Calculated properties

Task: estimate the r2SCAN+rVV10 result for an isolated Sn adatom on Cl-covered Si(111) (Cl bound 1:1 to the top-layer Si atoms) (remark: this method missed its lab check on metal adatoms; one such structure, met by chance).
Answer: adsorption energy from the free atom, once it has entered or rearranged the surface -1.248 eV

Q: What does DFT (PBEsol) give for one Pt adatom at the triangular-microfaceted B step of the Pd(111) surface (remark: the same calculation in r2SCAN+rVV10 missed its lab check on metal adatoms; the program warned about an electronic state; one such structure, met by chance)?
A: The adsorption energy from the free atom, once it has entered or rearranged the surface is -6.013 eV.